Simulation summary

crystal; symmetry; functional; remark; energy difference ΔE with respect to the I-42m ordered configuration [meV per atom]
Al4PAs3; Pmm2; PBE0; doubtful: it includes the strain energy of another functional's geometry; 0.799